Within HSE06, InGa4P2As3 (Imm2, No. 44) (-4.5% biaxial strain parallel to (001), zero out-of-plane strain) is found to have an average nearest-neighbour interatomic distance of 2.364 angstrom, a shortest Ga nearest-neighbour distance of 2.318 angstrom and a longest Ga–neighbour distance in the first coordination sphere of 2.383 angstrom.
Ga3AlBAs5 (R3m) (on the lattice of Ga3AlBP5) was studied in r2SCAN, where its average nearest-neighbour interatomic distance equals 2.254 angstrom and its average As-site bond length (first coordination sphere) equals 2.293 angstrom.
intermetallic Ba4Mg4AlGa3 (I4mm, No. 107) (+1.5% axial strain along [110] at fixed cross-section) was studied in r2SCAN, where its average nearest-neighbour interatomic distance equals 3.109 angstrom, its shortest Mg nearest-neighbour distance equals 2.851 angstrom and its longest Mg–neighbour distance in the first coordination sphere equals 2.935 angstrom.
Within r2SCAN, intermetallic Ta4W5 (C2/m, No. 12) (fixed V4W5 cell) is found to have an average nearest-neighbour interatomic distance of 2.648 angstrom and a ⟨d⟩ from the Ta site to its 8 NNs of 2.686 angstrom.
Within HSE06, Ca2TiO4 (calcium titanium oxide) (P4122, No. 91) (+1.5% axial strain along [001] at fixed cross-section) is found to have an average nearest-neighbour interatomic distance of 2.040 angstrom, a shortest Ca nearest-neighbour distance of 2.237 angstrom and a longest Ca–neighbour distance in the first coordination sphere of 2.378 angstrom.
HgCdSTe (R3m) (on the lattice of HgZnSTe) was studied in r2SCAN, where its average nearest-neighbour interatomic distance equals 2.535 angstrom and its average Cd-site bond length (first coordination sphere) equals 2.454 angstrom.
Within PBEsol, vanadium monotelluride (VTe) (Cmcm, No. 63) (fixed VSe cell) is found to have an average nearest-neighbour interatomic distance of 2.561 angstrom and a ⟨d⟩ from the Te site to its 6 NNs of 2.564 angstrom.
Within r2SCAN, Cs2GaInI6 (cesium gallium indium iodide) (P4/mmm, No. 123) (fixed Cs2LuInI6 cell) is found to have an average nearest-neighbour interatomic distance of 3.297 angstrom and a ⟨d⟩ from the Ga site to its 6 NNs of 3.186 angstrom.
Sr3NiO4 (strontium nickel oxide) (Pm-3m, No. 221) (fixed Sr3PbO4 cell) was studied in HSE06, where its average nearest-neighbour interatomic distance equals 2.582 angstrom and its ⟨d⟩ from the Ni site to its 6 NNs equals 2.582 angstrom.
Li2TaBiO6 (lithium tantalum bismuth oxide) (R3, No. 146) (strained +3% in shear between [0001] and [11-20]) was studied in r2SCAN, where its average nearest-neighbour interatomic distance equals 1.970 angstrom, its shortest Ta nearest-neighbour distance equals 1.941 angstrom and its longest Ta–neighbour distance in the first coordination sphere equals 2.054 angstrom.
Within r2SCAN+D3(BJ), zirconium pentatelluride (ZrTe5) (Cmcm, No. 63) (strained +2.25% in shear between [001] and [010]) is found to have an average nearest-neighbour interatomic distance of 2.885 angstrom, a shortest Zr nearest-neighbour distance of 2.962 angstrom and a longest Zr–neighbour distance in the first coordination sphere of 2.997 angstrom.
Within r2SCAN, Sn2Ge2Si3 (R3m, No. 160) (+1.6% biaxial strain parallel to (0001), zero out-of-plane strain) is found to have an average nearest-neighbour interatomic distance of 2.478 angstrom, a shortest Ge nearest-neighbour distance of 2.398 angstrom and a longest Ge–neighbour distance in the first coordination sphere of 2.652 angstrom.